Calculated properties

* GaN (P63mc) with Ge on 1.39% of the N sites (6.1×10²⁰ cm⁻³), periodic array of neutral dopants, at the undoped r2SCAN lattice, no spin-orbit coupling: LAK on r2SCAN geometries (remark: not checked against measurements) Ge character of the CBM 0.5 %, minority-minus-majority spin splitting of the conduction band minimum (CBM) 0.008 eV